Formula	System	Method	Remark	Bond dissociation energy (BDE) at 0 K [eV]
the gas-phase dissociation [Al(NMe2)3]2 → Al(NMe2)3 + Al(NMe2)3	-	B2GP-PLYP-D3(BJ)//ωB97X-D3(BJ)	not checked against measurements	2.07
the gas-phase dissociation AsOBr2 → AsOBr + Br	-	r²SCAN-D4//ωB97X-D3(BJ)	not checked against measurements	1.11
I atom loss from gaseous MgClI to form MgCl	-	r²SCAN-D4//ωB97X-D3(BJ)	not checked against measurements	3.35
gas-phase dissociation PdMe → Pd + CH3	-	CCSD(T)//ωB97X-D3(BJ)	not checked against measurements	1.90
gas-phase dissociation ZnEt(SiMe3) → Zn(SiMe3) + C2H5	-	r²SCAN-D4//ωB97X-D3(BJ)	not checked against measurements	2.46
gas-phase dissociation TaCl5(NMe3) → TaCl5 + NMe3	-	PBE0-D3(BJ)//ωB97X-D3(BJ)	not checked against measurements	1.02
bond scission in a free MoBr(CO)3 molecule to form MoBr(CO)2 and CO	-	B2GP-PLYP-D3(BJ)//ωB97X-D3(BJ)	not checked against measurements; a ground state's spin is unsure	2.13
gas-phase dissociation GeCl2(NCMe) → GeCl(NCMe) + Cl	NCMe: acetonitrile	CCSD(T)//ωB97X-D3(BJ)	not checked against measurements	4.01